DFT results

Task: estimate the DD-r2SCAN result for a Cu_Y center in cubic Y₂O₃ (on the Y site with 6 O neighbours at a mean 2.28 Å, net spin 1 μB at charge +1 and 2 μB at charge 0, in a metastable form at charge 0) (remark: the host also self-traps holes; such barriers missed their lab check, and real ones can be far lower).
Answer: Marcus barrier for hole capture in charge state 0 0.01 eV

Task: estimate the DD-r2SCAN result for a S_O center in HfZrO₄ (#7) (on the O site with 2 Hf + 2 Zr neighbours at a mean 2.19 Å, net spin 1 μB at charge +5 and 0 μB at charge +4, in a metastable form at charge +4) (remark: it has rearranged away from the named sites; one charge is never the lowest (negative U); an unsure charge correction; one vibration describes it poorly; a lower structure may be missing; such barriers missed their lab check, and real ones can be far lower).
Answer: electron capture barrier from Marcus theory (initial charge state +5) 1.11 eV